First-principles data

- La₂NiGe₂ (C2/m, No. 12): r2SCAN mean atomic volume 23.0 Å^3/atom
- NiCr₂Te₄ (Fd-3m, No. 227): r2SCAN mean atomic volume 24.3 Å^3/atom
- TlTiSbO₆ (P312, No. 149): r2SCAN mean atomic volume 12.3 Å^3/atom
- VRu₄Ge₃ (I4/mmm, No. 139): r2SCAN mean atomic volume 13.5 Å^3/atom
- Li₂InIO₆ (R3, No. 146): r2SCAN mean atomic volume 10.6 Å^3/atom
- C10H11ClO3 (Cc): r2SCAN+rVV10 mean atomic volume 9.1 Å^3/atom
- AgRhNpO₆ (P-31c, No. 163): r2SCAN mean atomic volume 12.7 Å^3/atom
- Ba2Ti6O11N2 (Cm): r2SCAN mean atomic volume 12.8 Å^3/atom
- Zr₅AgPb₃ (P6₃/mcm, No. 193): r2SCAN mean atomic volume 22.4 Å^3/atom
- ScTe₃ (Cmcm, No. 63): r2SCAN+rVV10 mean atomic volume 28.0 Å^3/atom
- CoPd₂ (C2/m, No. 12): r2SCAN mean atomic volume 13.8 Å^3/atom
- Lu2Ni21B6 (Fm-3m): r2SCAN mean atomic volume 10.1 Å^3/atom